Calculated properties

Q: What does rev-vdW-DF2 give for the reaction Mo((CH3)3CN)(N(CH3)2)* → Mo((CH3)3CN)* + N(CH3)2* on Mo(321) (remark: this method missed its lab check; a ligand is bound by another atom than usual)?
A: The activation barrier from the adsorbed reactant is 0.86 eV.

Q: What does RPBE//rev-vdW-DF2 give for the reaction Al(N(CH3)2)2(Cp)* → Al(N(CH3)2)(Cp)* + N(CH3)2* on Al/Ni-terminated NiAl(110)?
A: The activation barrier from the adsorbed reactant is 0.53 eV and the energy of the transition state relative to the gas-phase reactant is 0.15 eV.

Q: What does rev-vdW-DF2 give for the fragmentation of adsorbed CCHCHCHC into CHCHC and CHC adspecies on Si-terminated Mo3Si(110) (remark: this method missed its lab check)?
A: The activation barrier from the adsorbed reactant is 1.21 eV.

Q: What does optB88-vdW//rev-vdW-DF2 give for the reaction RuCp2* → Ru(Cp)* + (Cp)* on Ru(10-15) (remark: the same calculation in rev-vdW-DF2 missed its lab check; DFT didn't follow the whole path)?
A: The activation barrier from the adsorbed reactant is 0.21 eV and the energy of the transition state relative to the gas-phase reactant is -3.10 eV.

Task: estimate the rev-vdW-DF2 result for the reaction SiHI2* → SiI2* + H* on Si-terminated NiSi2(111) (remark: this method missed its lab check; a reactant or product has no intact minimum).
Answer: activation barrier from the adsorbed reactant 0.66 eV

Task: estimate the rev-vdW-DF2 result for the reaction CH* → C* + H* on Al/Co-terminated CoAl(110) (remark: this method missed its lab check).
Answer: activation barrier from the adsorbed reactant 0.90 eV

Task: estimate the rev-vdW-DF2 result for the reaction chain-C6* → CCCCC* + C* on Ir(211) (chain-C6: a chain of bare carbon atoms) (remark: this method missed its lab check; a much lower path may exist).
Answer: activation barrier from the adsorbed reactant 1.26 eV

Task: estimate the RPBE//rev-vdW-DF2 result for the reaction SiF2I2* → SiFI2* + F* on Si-terminated hexagonal MoSi2(10-11) (remark: the reactant is unbound in this method, so this means little).
Answer: activation barrier from the adsorbed reactant 1.06 eV

Q: What does optB88-vdW//rev-vdW-DF2 give for CCCC* → 2 C2* on Al-terminated Al3Ti(110) (remark: the same calculation in rev-vdW-DF2 missed its lab check)?
A: The activation barrier from the adsorbed reactant is 0.82 eV.

Task: estimate the RPBE//rev-vdW-DF2 result for Mo(OH)Cl4* → MoOCl4* + H* on the Mo/N-terminated β-Mo2N(001) surface.
Answer: activation barrier from the adsorbed reactant 1.23 eV

Task: estimate the r²SCAN+rVV10//rev-vdW-DF2 result for the reaction TiCp(NH)Cl2* → TiCpCl2* + NH* on N/Ti-terminated TiN(100) (remark: the same calculation in rev-vdW-DF2 missed its lab check; a lower path, on which other bonds change too, may exist; a much lower path may exist).
Answer: activation barrier from the adsorbed reactant 2.05 eV

Task: estimate the r²SCAN+rVV10//rev-vdW-DF2 result for the reaction (Cp)* → cyclo[CCHCHCHCH]* + H* on Rh(111) precovered with 4.0 CO per nm² (surface cell area 1.01 nm²) (remark: the same calculation in rev-vdW-DF2 missed its lab check on clean surfaces' barriers; the slab's lower magnetic state isn't used).
Answer: activation barrier from the adsorbed reactant 1.26 eV, reverse activation barrier from the separately adsorbed products 0.46 eV and energy of the transition state less that on the clean surface, both relative to the gas -0.20 eV

Task: estimate the r²SCAN+rVV10//rev-vdW-DF2 result for the reaction SiI3CH3* → SiI2CH3* + I* on Si-terminated TiSi(210) (axes b < c < a) (remark: the same calculation in rev-vdW-DF2 missed its lab check; an adsorbate has partly split; the saddle is mainly another motion than the bond's breaking).
Answer: activation barrier from the adsorbed reactant 0.01 eV

Q: What does RPBE//rev-vdW-DF2 give for the reaction Ta(NH2)Cl4* → Ta(NH)Cl4* + H* on N-terminated ε-TaN(10-11) (remark: a bond is so stretched that an adsorbate may be little more than its pieces; a lower path, on which other bonds change too, may exist; the barrier may be far too high, as the path may not begin at the reactant's lowest pose)?
A: The activation barrier from the adsorbed reactant is 1.31 eV.

Task: estimate the RPBE//rev-vdW-DF2 result for the reaction Al(CH3CH(CH2)CH3)2(N(CH3)2)* → Al(CH3CH(CH2)CH3)2* + N(CH3)2* on Al-terminated Al3Ta(110).
Answer: activation barrier from the adsorbed reactant 0.60 eV and energy of the transition state relative to the gas-phase reactant 0.41 eV

Q: What does r²SCAN+rVV10//rev-vdW-DF2 give for the reaction CH2CHCH2* → CH2CCH2* + H* on Cu(111) (remark: the same calculation in rev-vdW-DF2 missed its lab check)?
A: The activation barrier from the adsorbed reactant is 1.52 eV.

Task: estimate the rev-vdW-DF2 result for the reaction CH3C(CH3)N* → CH3C(CH2)N* + H* on Co/Si-terminated CoSi(100) (remark: this method missed its lab check).
Answer: activation barrier from the adsorbed reactant 1.00 eV

Q: What does optB88-vdW//rev-vdW-DF2 give for the reaction Rh(acac)2* → Rh(CH3C(O)CHC(CH2)O)(acac)* + H* on Si-terminated MnP-type RhSi(011) (axes b < a < c) (acac: acetylacetonate) (remark: the same calculation in rev-vdW-DF2 missed its lab check)?
A: The activation barrier from the adsorbed reactant is 0.85 eV.

Task: estimate the RPBE//rev-vdW-DF2 result for Ti(CH3)Cl(ads) → TiCl(ads) + CH3(ads) on γ-TiAl(110) with Al termination (remark: may include the slab's own magnetism).
Answer: activation barrier from the adsorbed reactant 0.95 eV

Task: estimate the r²SCAN+rVV10//rev-vdW-DF2 result for bond cleavage in Si2H6* yielding SiH3SiH2* and H* on the Ni/Si-terminated (111) facet of NiSi decorated with Si adatoms at 2.6 nm⁻² (surface cell area 1.16 nm²) (remark: the same calculation in rev-vdW-DF2 missed its lab check on clean surfaces' barriers).
Answer: activation barrier from the adsorbed reactant 0.23 eV, reverse activation barrier from the separately adsorbed products 1.19 eV and energy of the transition state relative to the gas-phase reactant -0.14 eV

Task: estimate the r²SCAN+rVV10//rev-vdW-DF2 result for TiF2* → TiF* + F* on C49 TiSi2(021) (Si-terminated, a < c < b setting) (remark: the same calculation in rev-vdW-DF2 missed its lab check; the surface itself rearranges).
Answer: activation barrier from the adsorbed reactant 0.60 eV

Task: estimate the RPBE//rev-vdW-DF2 result for the fragmentation of surface-bound RuH2(PF3)2 into surface-bound RuH2(PF3) and PF3 on aluminum-terminated RuAl(100) with 7.4 predeposited aluminum atoms per square nanometer (surface cell area 1.07 nm²).
Answer: activation barrier from the adsorbed reactant 0.97 eV, reverse activation barrier from the separately adsorbed products 0.82 eV and energy of the transition state less that on the clean surface, both relative to the gas 0.04 eV

Task: estimate the optB88-vdW//rev-vdW-DF2 result for the reaction H2* → 2 H* on Al/Sc-terminated Al3Sc(111) precovered with 10.3 H per nm² (1.16 nm² cell) (remark: the same calculation in rev-vdW-DF2 missed its lab check on clean surfaces' barriers).
Answer: activation barrier from the adsorbed reactant 0.75 eV, reverse activation barrier from the separately adsorbed products 0.90 eV, energy of the transition state relative to the gas-phase reactant 0.59 eV and energy of the transition state less that on the clean surface, both relative to the gas 0.36 eV

Task: estimate the RPBE//rev-vdW-DF2 result for the reaction Al(CH3CH(CH2)CH3)I2* → Al(CH3CH(CH2)CH3)I* + I* on Al-terminated θ-CuAl2(001).
Answer: activation barrier from the adsorbed reactant 0.17 eV and energy of the transition state relative to the gas-phase reactant -0.79 eV

Q: What does rev-vdW-DF2 give for the H-transfer step from adsorbed CH3N(CH3)CH2CHN(CH3)CH3 to the Co(0001) surface, CH3N(CH3)CH2CHN(CH3)CH3* → CH3N(CH3)CH2CN(CH3)CH3* + H* (remark: this method missed its lab check)?
A: The activation barrier from the adsorbed reactant is 0.42 eV.